Calculations on the (110) surface of Y3Cu (P4/mmm) (4.9 Å film) with PBEsol yield a D(E) averaged from about 0.2 eV below to about 0.2 eV above EF of 1.761 states/eV per atom.

Calculations on Ta3Ni2 (I4/mmm) with PBEsol yield a D(E) averaged from about 0.2 eV below to about 0.2 eV above EF of 0.751 states/eV per atom, a Voigt–Reuss–Hill shear modulus of 61.20 GPa, a VRH Young's modulus of 168.1 GPa, an elastic stiffness coefficient c11 of 262.6 GPa, an elastic stiffness coefficient c12 of 229.4 GPa and an elastic stiffness coefficient c13 of 180.0 GPa.

Calculations on hexagonal TaNb2VN4 (11-20) (P-6m2) (5.8 Å thick film) with r2SCAN (remark: doubtful) yield a D(E) averaged from about 0.2 eV below to about 0.2 eV above EF of 0.403 states/eV per atom.

With HSE06, we obtain for the (110) surface of NbMo2 (I4/mmm) (6.7 Å film) a D(E) averaged from about 0.2 eV below to about 0.2 eV above EF of 0.791 states/eV per atom.

Calculations on cubic MnRuNiGa (110) (F-43m) (6.2 Å thick film) with PBEsol yield a D(E) averaged from about 0.2 eV below to about 0.2 eV above EF of 1.003 states/eV per atom, a spin polarization near the Fermi level of 21.19 % and a maximum local spin moment of 3.438 μB.

With PBEsol, we obtain for a thin film exposing the (111) face of Nb (t ≈ 11 Å, outermost Nb atoms replaced with W) a D(E) averaged from about 0.2 eV below to about 0.2 eV above EF of 1.249 states/eV per atom.

Calculations on tetragonal Mg3HfAu4 (110) (P4/mmm) (11.4 Å thick film) with MS-PBEl yield a D(E) averaged from about 0.2 eV below to about 0.2 eV above EF of 0.507 states/eV per atom.

Calculations on monoclinic RuRhTe4 (010) (P2_1/c) (12.8 Å thick film) with vdW-DF3-opt1 yield a D(E) averaged from about 0.2 eV below to about 0.2 eV above EF of 0.481 states/eV per atom.

With r²SCAN+SOC, we obtain for orthorhombic Hf3P (Cmcm) a D(E) averaged from about 0.2 eV below to about 0.2 eV above EF of 0.535 states/eV per atom.

Calculations on cubic Pd2Ni6N (111) (Fm-3m) (16.9 Å thick film) with r²SCAN+rVV10 yield a D(E) averaged from about 0.2 eV below to about 0.2 eV above EF of 1.247 states/eV per atom.

With PBEsol, we obtain for hexagonal Y3PtAl3Ge2 (10-10) (P-62m) (18.0 Å thick film) a D(E) averaged from about 0.2 eV below to about 0.2 eV above EF of 0.356 states/eV per atom.

With r2SCAN, we obtain for tetragonal Hf5Te4 (110) (I4/m) (7.5 Å thick film) a D(E) averaged from about 0.2 eV below to about 0.2 eV above EF of 0.300 states/eV per atom.

Calculations on tetragonal NbVFe2 (110) (P4/mmm) (7.9 Å thick film) with LDA (remark: doubtful) yield a D(E) averaged from about 0.2 eV below to about 0.2 eV above EF of 1.207 states/eV per atom, a spin polarization near the Fermi level of -25.19 % and a maximum local spin moment of 0.922 μB.

With r²SCAN+D4, we obtain for monoclinic ordered Ga0.7Al0.3 (C2/m) a D(E) averaged from about 0.2 eV below to about 0.2 eV above EF of 0.341 states/eV per atom.

With HISS, we obtain for a (110) film of PtSi (about 8 Å thick) a D(E) averaged from about 0.2 eV below to about 0.2 eV above EF of 0.204 states/eV per atom.

With vdW-DF-C09, we obtain for tetragonal Hf2PdCu2 (100) (P4/mbm) (10.2 Å thick film) a D(E) averaged from about 0.2 eV below to about 0.2 eV above EF of 0.809 states/eV per atom.

Calculations on hexagonal Ba2LaAg6 (10-10) (P6/mmm) (7.2 Å thick film) with r²SCAN+SOC (remark: doubtful) yield a D(E) averaged from about 0.2 eV below to about 0.2 eV above EF of 0.661 states/eV per atom.

With PBEsol, we obtain for tetragonal MnFe8 (110) (I4/mmm) (17.7 Å thick film) a D(E) averaged from about 0.2 eV below to about 0.2 eV above EF of 1.114 states/eV per atom, a spin polarization near the Fermi level of 33.49 % and a maximum local spin moment of 2.418 μB.

With rVV10, we obtain for NbMo2SSe5 (Cm) a D(E) averaged from about 0.2 eV below to about 0.2 eV above EF of 0.404 states/eV per atom.

With PBEsol, we obtain for Ru5Ir4 (I4/mmm) a D(E) averaged from about 0.2 eV below to about 0.2 eV above EF of 0.896 states/eV per atom, a Voigt–Reuss–Hill shear modulus of 244.8 GPa, a VRH Young's modulus of 600.5 GPa, an elastic stiffness coefficient c11 of 721.2 GPa, an elastic stiffness coefficient c12 of 132.8 GPa and an elastic stiffness coefficient c13 of 243.6 GPa.

With HSE06, we obtain for WIr2In (P4/mmm) a D(E) averaged from about 0.2 eV below to about 0.2 eV above EF of 0.361 states/eV per atom and a Fermi-surface average of vF of 8.280 10⁵ m/s.

Calculations on an isolated sheet of trigonal Lu2SnCl2 (P-3m1) (1 ML) with GAM yield a D(E) averaged from about 0.2 eV below to about 0.2 eV above EF of 0.281 states/eV per atom.

Calculations on a thin film exposing the (11-20) face of SrAgCu (t ≈ 11 Å, outermost Ag atoms replaced with Au) with v2-sregTM (remark: doubtful) yield a D(E) averaged from about 0.2 eV below to about 0.2 eV above EF of 0.422 states/eV per atom.

With PBEsol, we obtain for tetragonal Hf2TiGe2 (100) (P4/mbm) (10.3 Å thick film) a D(E) averaged from about 0.2 eV below to about 0.2 eV above EF of 1.064 states/eV per atom.